Simulation summary

Compound; Symmetry; Theory; E_f [eV per atom]
monoclinic Au2HgSiTeS3; Cm, no. 8; r2SCAN+rVV10; -0.18
Bi8Se3; R-3m; r2SCAN+rVV10; -0.19
triclinic magnesium gallium selenide Mg3Ga2Se6; P1, no. 1; r2SCAN+rVV10; -1.08
hexagonal intermetallic LaPdSn; P63/mmc, no. 194; r2SCAN meta-GGA; -0.92
triclinic Mg2B2O5; -; r2SCAN meta-GGA; -2.86
triclinic PtCd15Hg8Se16S8; P1, no. 1; r2SCAN+rVV10; -0.50
CuC2N3; Cmcm; r2SCAN+rVV10; 0.32
Ag23Cu(PO4)8; I-4; r2SCANh; -1.25